Computed values

Q: What does mBEEF give for a neutral zirconium-on-nickel antisite defect (Zr_Ni) in ScZrNi2 (No. 225) (32-atom supercell)?
A: The D(E) averaged from about 0.4 eV below to about 0.4 eV above E_F is 0.913 states/eV per atom.

Task: estimate the GGA-PBEsol result for Ta5Ru7 (No. 164).
Answer: D(E) averaged from about 0.4 eV below to about 0.4 eV above E_F 1.061 states/eV per atom

Task: estimate the HSE result for a neutral vacancy on the titanium sublattice (V_Ti) (17-fold site) in Ti5Si3N (No. 193) (36-atom supercell).
Answer: D(E) averaged from about 0.4 eV below to about 0.4 eV above E_F 0.410 states/eV per atom

Task: estimate the r²SCAN result for silver replacing copper (Ag_Cu) (11-fold site) in MgYSc2Cu4 (No. 166) (1 of 16 replaced).
Answer: D(E) averaged from about 0.4 eV below to about 0.4 eV above E_F 0.613 states/eV per atom